Computed values

the gas-phase reaction TaF5(PMe3) → TaF5 + PMe3 / a collision-limit estimate on ωB97M(2)//PBE0-D3(BJ) (remark: not checked against measurements) / log10 of the upper limit to the high-pressure-limit rate constant (s⁻¹) at 200 °C 3.5 / log10 of the upper limit to the high-pressure-limit rate constant (s⁻¹) at 300 °C 5.9 / log10 of the upper limit to the high-pressure-limit rate constant (s⁻¹) at 400 °C 7.6
pristine Cu(111), tricarbonyl(2,3-dimethylbutadiene)ruthenium adsorbed on a full inhibitor layer of 3-hexyne (bound by hexyne → C6H9* + ½ H2; 2.7 per nm²), less one molecule per cell,, 1.48 nm² cell / rev-vdW-DF2//r²SCAN+rVV10 (remark: not checked against measurements) / molecular adsorption energy (negative if bound) -0.73 eV
Pr-substituted polar orthorhombic HfO₂ with Pr on 6.25% of cation sites and 1.56% of the O sites vacant to compensate it, stress-free, one quasi-random Hf30Pr2O63 cell / r²SCAN+rVV10 (remark: not checked against measurements) / lattice constant a 5.260 Å / unit-cell parameter b 5.042 Å / unit-cell dimension along the c axis 5.084 Å
TiN (Fm-3m), interstitial Fe / r²SCAN (remark: not checked against measurements) / solution energy of Fe relative to bulk Fe 6.98 eV
CCHCHC adsorbed on the Mo (110) facet / optB88-vdW//rev-vdW-DF2 (remark: the same calculation in rev-vdW-DF2 missed its lab check) / formation energy relative to CH₄(g) and H₂(g) 3.06 eV
sp²-bonded amorphous BN, one Ar atom, at one cell's bottleneck, in a ring of 9 B and 9 N atoms, centred 2.13 Å from the nearest atom of the undisturbed glass, closest contact Ar to N 2.53 Å / r²SCAN on r²SCAN+rVV10 geometries (remark: not checked against measurements; the glass is a bond-switching model; bonds of the glass change) / E_a for permeation (highest transition state on the easiest route through the glass vs. the free gas) 1.80 eV
hcp-Os(0001)/bcc-Mo(110) interface, listed from the bottom up, matched at 15:14 surface cells, strained by up to 0.7%, each crystal's close-packed rows turned from the last one's by 11° / r²SCAN + Landauer transport (remark: this method missed its lab check; an idealized interface) / AR 0.930 fΩ m² / mean electron reflection probability for incidence from the lower Os 59.1 % / 1 − T̄ for electrons incident from the upper Mo (T̄ = mean transmission probability) 49.9 % / conductance per area from the Landauer formula 0.5856 ×10¹⁵ S/m²
amorphous In₂O₃, In atom (bonded to 5 O; to 6 O without the defect; 3.43 Å from the defect) at an O vacancy holding two H (charge 0; as two H on metals; the missing O was bonded to 4 In; nearest metals In at 1.8 Å, In at 2.4 Å, In at 2.5 Å, In at 3.1 Å and In at 3.7 Å) / r²SCAN (remark: such values missed their lab check, which had only other elements; a learned potential made the glass) / C_Q(¹¹⁵In) 179 MHz / electric field gradient asymmetry parameter 0.06